Calculated properties

molybdenum thermal ALD on Mo(110), precursor MoO2Br2, second reactant HI, third reactant H2, doses: 10 Pa for 2 s then 100 Pa for 10 s then 100 Pa for 10 s, with 5 s purges | a mean-field microkinetic model on r2SCAN+rVV10//rev-vdW-DF2 (worse than guessing on published processes) (remark: this model missed its lab check; saturation is unsure, as dense layers rebuild the surface; no growth of Mo, with solid MoO2 favoured; that may be false, as this functional puts deposition too far uphill) | net growth per cycle of molybdenum at a deposition temperature of 300 °C 0.00 atoms/nm²
thermal ALD of Mo5Si3 onto the Si-terminated Mo5Si3(110) substrate from Mo((CH3)3CN)2(N(CH3)2)2, then SiH3CH3, doses: 10 Pa for 2 s then 100 Pa for 10 s, with 5 s purges | a mean-field microkinetic model on RPBE//rev-vdW-DF2 (worse than guessing on published processes) (remark: this model missed its lab check; growth from the precursor alone may be false; the model has no sink for the precursor's carbon, so any that stays limits growth; no growth of Mo5Si3, with solid C favoured; that may be false, as this functional puts deposition too far uphill) | net growth per cycle of molybdenum at a deposition temperature of 100 °C 0.00 atoms/nm² | net growth per cycle of silicon at a deposition temperature of 100 °C 0.00 atoms/nm² | net growth per cycle of molybdenum at a deposition temperature of 200 °C 0.00 atoms/nm² | net growth per cycle of silicon at a deposition temperature of 200 °C 0.00 atoms/nm²
MoF6/NH3 thermal ALD of Mo2N on Mo/N-terminated β-Mo2N(001), doses: 10 Pa for 2 s then 100 Pa for 10 s, with 5 s purges | a mean-field microkinetic model on RPBE//rev-vdW-DF2 (worse than guessing on published processes) (remark: this model missed its lab check; the model lacks some of a nitride's states, so a lack of growth may be false; saturation is unsure, as dense layers rebuild the surface; no growth of Mo2N, with solid MoF3 favoured; that may be false, as this functional puts deposition too far uphill) | net growth per cycle of molybdenum at a deposition temperature of 100 °C 0.00 atoms/nm² | net growth per cycle of nitrogen at a deposition temperature of 100 °C 0.00 atoms/nm²
thermal MoSi2 ALD on Si-terminated hexagonal MoSi2(10-11) using a MoOCl4/Si2H6 pulse sequence, doses: 10 Pa for 2 s then 100 Pa for 10 s, with 5 s purges | a mean-field microkinetic model on r2SCAN+rVV10//rev-vdW-DF2 (worse than guessing on published processes) (remark: this model missed its lab check; some by-products' volatility is assumed; saturation is unsure, as dense layers rebuild the surface; no growth of MoSi2, with solid SiO2 favoured; that may be false, as this functional puts deposition too far uphill; the amount may depend on the film's assumed reach) | net growth per cycle of molybdenum at a deposition temperature of 100 °C 0.00 atoms/nm² | net growth per cycle of silicon at a deposition temperature of 100 °C 0.00 atoms/nm² | net growth per cycle of molybdenum at a deposition temperature of 200 °C 0.00 atoms/nm² | net growth per cycle of silicon at a deposition temperature of 200 °C 0.00 atoms/nm² | net growth per cycle of molybdenum at a deposition temperature of 300 °C -0.0052 atoms/nm² | net growth per cycle of silicon at a deposition temperature of 300 °C -0.010 atoms/nm²